Simulation summary

Crystal, Space group, System, Theory, Remark, Result
SiCl3F* → SiCl3* + F* on Si-terminated HfSi(210) (b < c < a), -, -, rev-vdW-DF2, not checked against measurements, "energy change of the surface reaction, each species adsorbed on its own -1.81 eV"
h-boron nitride, "P63/mmc, #194", "complex formed by antisite boron on the nitrogen sublattice and an interstitial hydrogen atom (B_N–H_i), at the measured lattice, charge 0, spin 1/2, about Cs symmetry, nucleus: N with 3 B at 1.45 Å, 3.26 Å from the atom with the most spin, mean of 2 alike", HSE, -, integrated p spin density inside the atomic PAW sphere 0.009 electrons
gaseous CrOBr2, -, name: dibromooxochromium, binary-encounter-Bethe (BEB) theory on G0W0 levels//ωB97X-D3(BJ), not checked against measurements, Maxwellian-averaged ionization rate coefficient at an electron temperature of 2 eV 3.1e-16 m³/s; Maxwellian-averaged ionization rate coefficient at an electron temperature of 3 eV 2.8e-15 m³/s; Maxwellian-averaged ionization rate coefficient at an electron temperature of 5 eV 1.9e-14 m³/s; Maxwellian-averaged ionization rate coefficient at an electron temperature of 10 eV 9.4e-14 m³/s
CH3NHCCH adsorbed on Al/Cu-terminated θ-CuAl2(101), -, -, detailed balance with unit sticking on r2SCAN+rVV10//rev-vdW-DF2, the same calculation in rev-vdW-DF2 missed its lab check on binding energies, log10 k_des (s⁻¹) at 200 °C -11.3; log10 k_des (s⁻¹) at 300 °C -6.1; log10 k_des (s⁻¹) at 400 °C -2.5
adsorbed cobalt cluster of 4 atoms on clean AlN(10-10), -, unreacted with the surface, HSE06+D3(BJ)//r2SCAN+rVV10, the same calculation in r2SCAN+rVV10 missed its lab check; the program warned about an electronic state, E(heaped or upright) − E(flat-lying) 0.51 eV
monoclinic ZrO2, P21/c, "Nb on Zr's site next to interstitial H, charge +1, spin 1/2, about C1 symmetry, nucleus: Nb with 7 O at 2.05 to 2.21 Å and 1 H at 2.34 Å, part of the defect and with the most spin", PBEsol on HSE06 geometries, "transition-metal guests' couplings missed their lab check; much of the isotropic part may be the PAW potential's error; the PAW potential put a test molecule's isotropic part far off; the orbital term is left out, and may be large", ⁹³Nb isotropic hyperfine coupling constant -139 MHz
a-GaZnO (Ga:Zn = 1:5), -, "O atom (bonded to 4 Zn; 3.78 Å from the defect) at interstitial H (charge +1; as a hydroxyl; nearest metals Zn at 2.4 Å, Zn at 2.6 Å, Zn at 3.1 Å, Ga at 3.1 Å and Zn at 3.1 Å)", HSE06 on r2SCAN geometries, "such values missed their lab check; a learned potential made the glass; the sign means little, as η is near 1", C_Q (e²qQ/h) of ¹⁷O 1.54 MHz
a-GaZnO (Ga:Zn = 1:2), -, "Zn atom (neighbours O at 1.94, 1.95, 1.97 and 2.05 Å; nearest metal Zn at 2.74 Å), defect-free, quenched sample 5", HSE06 ΔSCF on r2SCAN geometries, not checked against measurements; a learned potential made the glass, Zn 2p core-level binding energy shift relative to the Zn average in the defect-free film 0.19 eV
"bare, unpassivated (001) surface of the monoclinic polymorph of HfO2", -, "O atom (in C6H15O3Si; bonded to C and Si) of reacted Si(OEt)4 (split into C6H15O3Si (on Hf and O) and C2H5O (on Hf)), coverage 0.95 per nm²", HSE06 ΔSCF on r2SCAN+rVV10 geometries, "not checked against measurements; the surface is metastable, as it has a lower form; other products may be lower", ΔE_B(O 1s) relative to O bound to C and Si in gaseous Si(OC₂H₅)₄ 1.10 eV
vapor-phase oxidative addition (OA) step RhH(CO)3 + PH3 → RhH2(PH2)(CO)3, -, -, CCSD(T)//ωB97X-D3(BJ), the same calculation in ωB97M-V missed its lab check on transition metals' reaction enthalpies, heat of reaction ΔH at 298 K -23.6 kJ mol⁻¹
the reaction Al(Me-amd)Cl2* → AlCl2* + Me-amd* on Al/Ru-terminated RuAl(110), -, "Me-amd: N,N'-dimethylacetamidinate", RPBE//rev-vdW-DF2, -, E_a from the adsorbed reactant 0.33 eV; E_TS relative to the gas-phase reactant 0.19 eV
a-InGaO (In:Ga = 2:1), -, "O atom (bonded to 2 In and 1 Ga; 3.93 Å from the defect) at interstitial H (charge -1; as a hydroxyl; nearest metals In at 2.1 Å, In at 2.4 Å, In at 2.4 Å, In at 2.7 Å and In at 2.8 Å)", r²SCAN, "such values missed their lab check; a learned potential made the glass; the structure isn't a minimum in HSE06; it may ionize in a larger cell; metals trap two of the electrons, and in HSE06 such forms are almost never as stable as charge +1", C_Q (e²qQ/h) of ¹⁷O 4.32 MHz; quadrupole asymmetry parameter η 0.43
clean Ru(0001) surface, -, "band of the antisymmetric C-H stretch of CH3 bonded to C (4 modes per cell) at the reacting site before the step ZnEt* → Zn* + Et* (earlier: ZnEt2 dissociates at its bond to Et), 1.0 nm² cell", r2SCAN+rVV10, such values missed their lab check in r2SCAN+rVV10, intensity-weighted band centre (harmonic) 3045 cm-1; anharmonic vibrational frequency in the Morse approximation 2912 cm-1; harmonic band position after H → D exchange 2253 cm-1
elementary step Ir(CH2CHCH2)3* → Ir(CH2CHCH2)2* + CH2CHCH2* on Ir(211) in the presence of 2.2 preadsorbed CH2CHCH2 per nm², -, 1.82 nm² cell, rev-vdW-DF2, -, "length of the breaking Ir-C bond in the transition state 2.33 Å; ν_imag of the transition state (magnitude, slab frozen) 145 cm-1; net adsorbate charge at the transition state from Bader analysis -0.38 e; zero-point vibrational energy correction to the forward reaction barrier 0.00 eV"
the gas-phase abstraction Rh(EtCp)(CO)2 + O → Rh(cyclo[C(CHCH3)CHCHCHCH])(CO)2 + OH, -, -, transition-state theory with Eckart tunneling on ωB97M-V//ωB97X-D3(BJ), "not checked against measurements; overstated, as the saddle lies below the reactants", log₁₀[k_∞(100 °C)/(cm³ molec⁻¹ s⁻¹)] -9.3; log₁₀[k_∞(200 °C)/(cm³ molec⁻¹ s⁻¹)] -9.3; log₁₀[k_∞(300 °C)/(cm³ molec⁻¹ s⁻¹)] -9.6; log₁₀[k_∞(400 °C)/(cm³ molec⁻¹ s⁻¹)] -9.8
indium phosphide, "P63mc, #186", "wurtzite structure, in shear on (0001) along [2-1-10], other stresses relaxed", RPBE, -, shear component of the Cauchy stress at an imposed shear strain of 21% 4.46 GPa; shear component of the Cauchy stress at an imposed shear strain of 24.5% 4.85 GPa; shear component of the Cauchy stress at an imposed shear strain of 28% 5.08 GPa; shear component of the Cauchy stress at an imposed shear strain of 30.1% 5.13 GPa; shear component of the Cauchy stress at an imposed shear strain of 31.5% 5.11 GPa; shear component of the Cauchy stress at an imposed shear strain of 33.2% 5.02 GPa
amorphous 5:1:6 indium-gallium-zinc oxide, -, "Zn atom (bonded to 5 O at 1.99 to 2.27 Å) (the lower in coupling of 2 such), defect-free, quenched sample 6", LAK on r2SCAN geometries, such values missed their lab check; a learned potential made the glass, C_Q (e²qQ/h) of ⁶⁷Zn 13.4 MHz
wurtzite gallium nitride, -, "complex formed by calcium at the gallium position and a gallium-site vacancy (Ca_Ga–V_Ga), net spin 1 μB at charge -1 and 2 μB at charge -2, in a metastable form at charge -1", HISS, may be a broken-symmetry spin state; one charge is never the lowest (negative U); the pair isn't bound at some charges, configuration-coordinate difference ΔQ between the q = -1 and q = -2 equilibrium geometries 1.86 amu^½ Å; peak atomic displacement for the -1/-2 charge-state pair 0.13 Å
4H-silicon carbide, -, "complex formed by aluminum at the silicon position and an interstitial oxygen atom (Al_Si–O_i), 4H polytype, charge +1, Cs symmetry, local vibrational mode: the 3rd highest of 4, mainly a stretch of Si-O, in a phonon gap", r²SCAN, -, kinetic energy distribution (KED) fraction for one carbon atom 1.97 Å from the defect's aluminum 0.32; KE(defect O)/KE(mode) 0.24; kinetic energy distribution (KED) fraction for one silicon atom 1.73 Å from the defect's oxygen 0.12; mode KE fraction on one nearby Si 0.05; KE(defect Al)/KE(mode) 0.03; kinetic energy distribution (KED) fraction for one carbon atom 1.33 Å from the defect's oxygen 0.03
a-InGaO (In:Ga = 1:5), -, "Ga atom (bonded to 4 O; 3.41 Å from the defect) (the lower in coupling of 2 such) at an O vacancy with two H 4.0 and 5.8 Å away (charge +2; as one H on metal and a hydroxyl; the missing O was bonded to 3 Ga; the metals nearest to the vacant site are Ga at 2.1 Å, Ga at 2.2 Å, Ga at 2.6 Å, Ga at 2.8 Å and Ga at 3.0 Å)", HSE06 on r2SCAN geometries, such values missed their lab check; a learned potential made the glass; includes a lasting rearrangement of the glass, ⁷¹Ga quadrupole coupling constant (C_Q) -24.5 MHz
aluminum, "Fm-3m, #225", "interstitial H paired with Ti substituting for Al, 108-site supercell", PBEsol on rescaled r2SCAN geometries, not checked against measurements, binding energy E_b in the most energetically favorable arrangement identified (positive values indicate attraction) 0.359 eV
clean Ge(100)-p(2×2) with buckled dimers, -, "O atom (in C4H10AlO; bonded to C and Al, and to Ge of the surface) of the adsorbed product of the step AlMe2(OiPr) → AlMe(OiPr)* + Me*, coverage 0.78 per nm²", r2SCAN ΔSCF on r2SCAN+rVV10 geometries, not checked against measurements; the product may have lower forms, O 1s core-level shift with respect to O bound to C and Al in gaseous dimethylaluminum isopropoxide 0.36 eV; initial-state part of the O 1s shift (relative to O bonded to C and Al in gaseous AlMe2(OiPr)) 2.68 eV; final-state (screening) part of the O 1s shift (relative to O bonded to C and Al in gaseous AlMe2(OiPr)) -2.32 eV
Si, Fd-3m, "interstitial Ge at the Lomer edge dislocation, Burgers vector 1/2⟨110⟩, line along ⟨110⟩, glide plane (001), core structure: 5/7 ring, one defect per 15.4 Å of line", HSE06 on r2SCAN geometries, not checked against measurements; the crystal between the cell's cores is strongly sheared, "ground-state charge of the core-segregated defect with E_F at the middle of the band gap 0.00 e; lowest-formation-energy charge state in the bulk crystal, E_F at midgap 2 e; core-site defect level (0/-1) above bulk E_v 0.74 eV; ε(+2/0) − E_VBM in the bulk 0.63 eV"
N-Ga3 dangling bond near the polar GaN/SiO₂ interfaces, -, "0.8 Å into the GaN from interface 2, the N face, (000-1), of GaN against SiO2, total charge 0, reaction: N-H + H′2 → N-H′ + HH′", r²SCAN, one path at one site in one model; not checked against measurements, "E_IS − [E(neutral passivated site) + E(H2, gas)] -0.03 eV; transition-state energy relative to the isolated neutral passivated site and gas-phase H2 2.10 eV; energy of the final state with respect to the neutral passivated site alone and a free H2 molecule -0.03 eV"